Computed values

| Compound | System | Functional | Remark | Quadrupole coupling C_Q of ¹¹⁵In [MHz] |
|---|---|---|---|---|
| InGaZnO₄ in a low-density amorphous state at 5.24 g/cm³ | In atom (bonded to 5 O at 2.06 to 2.27 Å) (the higher in coupling of 2 such), defect-free, quenched sample 5 | r²SCAN with semicore states | such values missed their lab check, which had only other elements; a learned potential made the glass | 319 |